Computed values

Ga$_2$Mg$_3$Sr (space group P6/mmm); r2SCAN, for the best-conducting or the mean polarisation; ħω_p of the lowest plasmon (most conductive polarisation or polarisation average): 11.43 eV
V$_5$C$_2$ (space group C2/c); r2SCAN, for the best-conducting or the mean polarisation (remark: above a zero of ε1 at 0.21 eV that is too damped to count); ħω_p of the lowest plasmon (most conductive polarisation or polarisation average): 13.03 eV
Sc4AsTe3 (space group Cmmm); r2SCAN+rVV10, for the best-conducting or the mean polarisation (remark: above a zero of ε1 at 1.53 eV that is too damped to count); ħω_p of the lowest plasmon (most conductive polarisation or polarisation average): 16.85 eV
Sc3S4 (space group R3m); r2SCAN, for the best-conducting or the mean polarisation (remark: above a zero of ε1 at 1.08 eV that is too damped to count); ħω_p of the lowest plasmon (most conductive polarisation or polarisation average): 7.91 eV
TaGe (space group P2$_1$3); r2SCAN, for the best-conducting or the mean polarisation (remark: above a zero of ε1 at 0.99 eV that is too damped to count); ħω_p of the lowest plasmon (most conductive polarisation or polarisation average): 20.09 eV
CoFe$_3$Nb$_2$ (space group P6$_3$/mmc); r2SCAN, for the best-conducting or the mean polarisation (remark: above a zero of ε1 at 0.92 eV that is too damped to count); ħω_p of the lowest plasmon (most conductive polarisation or polarisation average): 19.73 eV
HoGeSi (space group Cmcm); r2SCAN, for the best-conducting or the mean polarisation (remark: above a zero of ε1 at 3.13 eV that is too damped to count); ħω_p of the lowest plasmon (most conductive polarisation or polarisation average): 15.86 eV
Cu$_9$Ni$_2$Y$_3$ (space group Immm); r2SCAN, for the best-conducting or the mean polarisation (remark: above a zero of ε1 at 7.83 eV that is too damped to count); ħω_p of the lowest plasmon (most conductive polarisation or polarisation average): 12.66 eV